Simulation summary

When trigonal FrRbAg2Po2 [P-3m1] is calculated with hybrid DFT (HSE06), the computed lowest direct bandgap is 0.43 eV and the computed electronic band gap E_g with SOC included is 0.00 eV.
When trigonal K3MgV2F9 [P-3m1] is calculated with r2SCAN+U, the computed lowest direct bandgap is 3.15 eV.
When cubic BaCaAuSb [F-43m] is calculated with hybrid DFT (HSE06), the computed lowest direct bandgap is 1.27 eV, the computed electronic band gap E_g with SOC included is 0.75 eV and the computed min. direct gap (incl. SOC) is 0.98 eV.
We ran r2SCAN+rVV10 on orthorhombic Cs2LiScBi2 [Ibam] and found that its computed lowest direct bandgap is 1.12 eV and its computed electronic band gap E_g with SOC included is 0.97 eV.
We ran hybrid DFT (HSE06) on tetragonal LaCeZn2As2O2 [P4mm] and found that its computed lowest direct bandgap is 1.32 eV.
We ran hybrid DFT (HSE06) on scheelite-type KOsO4 and found that its computed lowest direct bandgap is 1.95 eV.
We ran hybrid DFT (HSE06) on NiGaIO6 [P-31c] and found that its computed lowest direct bandgap is 4.02 eV and its computed electronic band gap E_g with SOC included is 3.61 eV.
We ran hybrid DFT (HSE06) on Mn3S4 [P-1] and found that its computed lowest direct bandgap is 0.73 eV.
When CeAg2Sc2S6 [C2/m] is calculated with hybrid DFT (HSE06), the computed lowest direct bandgap is 1.92 eV and the computed electronic band gap E_g with SOC included is 1.76 eV.
When pyrochlore Cu2Hg2SF6 is calculated with hybrid DFT (HSE06), the computed lowest direct bandgap is 2.72 eV.
We ran r2SCAN+U on rhombohedral Ta3Mo(PO4)6 [R3] and found that its computed lowest direct bandgap is 2.49 eV and its computed electronic band gap E_g with SOC included is 2.37 eV.
When trigonal Ba2CaS3 [P-3m1] is calculated with hybrid DFT (HSE06), the computed lowest direct bandgap is 3.39 eV and the computed electronic band gap E_g with SOC included is 3.00 eV.
We ran GW (G₀W₀@r2SCAN) on Cd4Te2SeS [I-42m] and found that its computed lowest direct bandgap is 1.60 eV, its quasi-particle pole strength at the valence band top is 0.77, its Z factor at the conduction band edge is 0.79, its computed electronic band gap E_g with SOC included is 1.40 eV and its computed min. direct gap (incl. SOC) is 1.40 eV.
We ran hybrid DFT (HSE06) on (NH4)2Mn(SO4)F3 [P21/c] and found that its computed lowest direct bandgap is 3.90 eV.
When tetragonal Ce4NpO10 [I4/mmm] is calculated with hybrid DFT (HSE06), the computed lowest direct bandgap is 2.05 eV.
When trigonal K3WCl2F6 [P-3m1] is calculated with hybrid DFT (HSE06), the computed lowest direct bandgap is 2.21 eV.
When AgS2IO8 [C2/m] is calculated with hybrid DFT (HSE06), the computed lowest direct bandgap is 3.27 eV, the computed electronic band gap E_g with SOC included is 2.98 eV and the computed min. direct gap (incl. SOC) is 3.15 eV.
We ran hybrid DFT (HSE06) on monoclinic KBaTiF6 [C2/c] and found that its computed lowest direct bandgap is 3.31 eV.
When monoclinic C3H5BrCuN3S [P21/c] is calculated with r2SCAN+rVV10, the computed lowest direct bandgap is 2.47 eV.
When rhombohedral CoGaCr2O6 [R3] is calculated with hybrid DFT (HSE06), the computed lowest direct bandgap is 3.60 eV.
When Pb4Gd3BiO14 [R-3m] is calculated with hybrid DFT (HSE06), the computed lowest direct bandgap is 2.56 eV and the computed electronic band gap E_g with SOC included is 2.41 eV.
When C11H15N5S [P-1] is calculated with hybrid DFT (HSE06), the computed lowest direct bandgap is 4.10 eV and the computed electronic band gap E_g with SOC included is 4.08 eV.
We ran hybrid DFT (HSE06) on tetragonal Cs5HI4 [I4] and found that its computed lowest direct bandgap is 4.24 eV, its computed electronic band gap E_g with SOC included is 4.06 eV and its computed min. direct gap (incl. SOC) is 4.23 eV.
We ran r2SCAN+rVV10 on cubic Fr2CuInCl6 [Fm-3m] and found that its computed lowest direct bandgap is 0.07 eV, its computed electronic band gap E_g with SOC included is 0.06 eV and its computed min. direct gap (incl. SOC) is 0.06 eV.
When orthorhombic CsRb2AgF5 [Immm] is calculated with hybrid DFT (HSE06), the computed lowest direct bandgap is 1.02 eV.
We ran DFT (r2SCAN) on monoclinic Rb2ZrW3O12 [C2] and found that its computed lowest direct bandgap is 3.41 eV and its computed electronic band gap E_g with SOC included is 3.32 eV.
We ran hybrid DFT (HSE06) on Ag2UW2O10 [Pnma] and found that its computed lowest direct bandgap is 2.77 eV, its computed electronic band gap E_g with SOC included is 2.63 eV and its computed min. direct gap (incl. SOC) is 2.67 eV.
When monoclinic Rb3CdFe2F9 [C2] is calculated with hybrid DFT (HSE06), the computed lowest direct bandgap is 3.10 eV.
When tetragonal Zr2RuPtBi2 [I-42d] is calculated with GW (G₀W₀@r2SCAN), the computed lowest direct bandgap is 0.96 eV, the quasi-particle pole strength at the valence band top is 0.76, the Z factor at the conduction band edge is 0.80, the computed electronic band gap E_g with SOC included is 0.88 eV and the computed min. direct gap (incl. SOC) is 0.88 eV.
We ran hybrid DFT (HSE06) on triclinic C15H19CuN3O2 [P-1] and found that its computed lowest direct bandgap is 2.83 eV.
When rhombohedral K3Bi3NpS8 [R-3m] is calculated with r2SCAN+rVV10, the computed lowest direct bandgap is 1.51 eV and the computed electronic band gap E_g with SOC included is 1.12 eV.
We ran hybrid DFT (HSE06) on tetragonal In2ZrBr6 [P4/mnc] and found that its computed lowest direct bandgap is 2.93 eV and its computed electronic band gap E_g with SOC included is 2.87 eV.